Simulation summary

compound  symmetry  system  theory  remark  result
GaInAsSb  Pmm2  under biaxial strain of +1.5% in the (010) plane, other dimensions fixed  LDA  -  E_strain 5.101 meV per atom; average in-plane stress (σxx + σyy)/2 (tensile > 0) 1.892 GPa
FeB-type TiSi  Pnma  +3.6% shear, axes [100] and [010]  MACE-MPA-0 (machine-learned potential)  -  E_strain 8.124 meV per atom; shear stress τ 4.902 GPa
Cu10HfSr  P6/mmm  (10-10) plane strained biaxially by -0.75%  LDA  -  E_strain 0.883 meV per atom; average in-plane stress (σxx + σyy)/2 (tensile > 0) -1.650 GPa
Mg2SSe  P-4m2  +1% [110] uniaxial strain, lateral dimensions fixed  GGA-PBEsol  -  E_strain 0.471 meV per atom; tension-positive uniaxial stress 0.651 GPa
WO3  P-421m  +0.75% biaxial strain in the (001) plane  GGA-PBE  -  E_strain 0.754 meV per atom; average in-plane stress (σxx + σyy)/2 (tensile > 0) 1.301 GPa
Zn4SSe2Te  Pmm2  under uniaxial strain of +1% in the [100] direction  Stillinger-Weber (force field)  -  E_strain 0.734 meV per atom; tension-positive uniaxial stress 1.006 GPa
MoNbTi2O8  C2/m  -3% biaxial strain in the (010) plane, other dimensions held  SevenNet-0 (machine-learned potential)  -  E_strain 28.66 meV per atom; average in-plane stress (σxx + σyy)/2 (tensile > 0) -13.41 GPa
HfTa5C6  P-3m1  +1.2% uniaxial strain along [0001]  PET-OMat-S (machine-learned potential)  -  E_strain 2.052 meV per atom; tension-positive uniaxial stress 4.695 GPa
Al3GaZn2O8  Cm  +3% [010] uniaxial strain, lateral dimensions fixed  MACE-MPA-0 (machine-learned potential)  -  E_strain 7.681 meV per atom; tension-positive uniaxial stress 7.679 GPa
Ti3PtSi4  Pm  +0.8% biaxial strain in the (001) plane  MACE-MPA-0 (machine-learned potential)  -  E_strain 0.858 meV per atom; average in-plane stress (σxx + σyy)/2 (tensile > 0) 1.224 GPa
AlInPSb  Pmm2  (010) plane strained biaxially by +1.5%  r²SCAN  -  E_strain 4.680 meV per atom; average in-plane stress (σxx + σyy)/2 (tensile > 0) 1.818 GPa
Si2CGe  P3m1  +0.8% biaxial strain in the (11-20) plane  PET-OMat-S (machine-learned potential)  -  E_strain 1.486 meV per atom; average in-plane stress (σxx + σyy)/2 (tensile > 0) 1.841 GPa
Ni3PtGe2Si2  Pm  (001) plane strained biaxially by -0.5%  PET-OMat-S (machine-learned potential)  -  E_strain 0.483 meV per atom; average in-plane stress (σxx + σyy)/2 (tensile > 0) -1.125 GPa
Mg3ZnO4  Cmmm  +1.5% uniaxial strain along [100]  rigid-ion Morse (force field)  -  E_strain 1.677 meV per atom; tension-positive uniaxial stress 3.763 GPa
W  Im-3m  +2% biaxial strain in the (001) plane, other dimensions held  GGA-PBEsol  doubtful  E_strain 27.59 meV per atom
Sn4Cu3Au4Pd  C2/m  under uniaxial strain of -0.8% in the [010] direction  PET-OMAD-S (machine-learned potential)  -  E_strain 0.337 meV per atom; tension-positive uniaxial stress -0.731 GPa
cubic CsO4Cl  -  (001) plane strained biaxially by +1.6%  PW91  -  E_strain 0.856 meV per atom; average in-plane stress (σxx + σyy)/2 (tensile > 0) 0.391 GPa
FeNi3  R-3m  under uniaxial strain of -1.2% in the [0001] direction  EAM (force field)  -  E_strain 1.451 meV per atom; tension-positive uniaxial stress -3.546 GPa
delafossite TaCuN2  -  (0001) plane strained biaxially by -2.4%  r²SCAN  -  E_strain 20.39 meV per atom; average in-plane stress (σxx + σyy)/2 (tensile > 0) -11.11 GPa
PtPdAu6  P4/mmm  +2.4% biaxial strain in the (001) plane  GGA-PBE  doubtful  E_strain 2.484 meV per atom
NbAs  I4_1md  (110) plane strained biaxially by -2%  SCAN  -  E_strain 17.32 meV per atom; average in-plane stress (σxx + σyy)/2 (tensile > 0) -8.697 GPa
α-Si3N4  -  under biaxial strain of -2.25% in the (0001) plane, other dimensions fixed  GGA-PBE  doubtful  E_strain 19.07 meV per atom
Fe2MnSi  Fm-3m  under uniaxial strain of -1.2% in the [111] direction  MACE-MPA-0 (machine-learned potential)  -  E_strain 1.812 meV per atom; tension-positive uniaxial stress -4.531 GPa
Ni5PtFe4  P2/m  (100) plane strained biaxially by -1.5%  EAM (force field)  -  E_strain 5.210 meV per atom; average in-plane stress (σxx + σyy)/2 (tensile > 0) -5.037 GPa
Hg3Bi2S2Cl8  C2/m  -3% biaxial strain in the (001) plane, other dimensions held  PBE+D3(BJ)  -  E_strain 12.00 meV per atom; average in-plane stress (σxx + σyy)/2 (tensile > 0) -2.565 GPa
Ga3P2As  Cc  under biaxial strain of -3% in the (001) plane, other dimensions fixed  GFN1-xTB (tight binding)  -  E_strain 21.82 meV per atom; average in-plane stress (σxx + σyy)/2 (tensile > 0) -5.525 GPa
Nb4AsP3  Cm  (001) plane strained biaxially by +3%  MACE-MPA-0 (machine-learned potential)  -  E_strain 26.69 meV per atom; average in-plane stress (σxx + σyy)/2 (tensile > 0) 8.275 GPa
ZrHfN2  P-6m2  under biaxial strain of +3% in the (11-20) plane, other dimensions fixed  PET-MAD-S 1.6 (machine-learned potential)  -  E_strain 37.53 meV per atom; average in-plane stress (σxx + σyy)/2 (tensile > 0) 16.07 GPa
Pb3Si5  Pmm2  (001) plane strained biaxially by -1%  r²SCAN  doubtful  E_strain 1.527 meV per atom
SnTi2Ba3O9  Cmmm  under uniaxial strain of +1.2% in the [100] direction  SevenNet-0 (machine-learned potential)  -  E_strain 1.461 meV per atom; tension-positive uniaxial stress 2.842 GPa
Ga2InAsSb2  P3m1  +1.5% shear, axes [0001] and [1-100]  MACE-MPA-0 (machine-learned potential)  -  E_strain 0.413 meV per atom; shear stress τ 0.295 GPa
IrRu3O8  C2/m  under biaxial strain of +1.5% in the (001) plane, other dimensions fixed  MACE-MPA-0 (machine-learned potential)  -  E_strain 8.450 meV per atom; average in-plane stress (σxx + σyy)/2 (tensile > 0) 8.024 GPa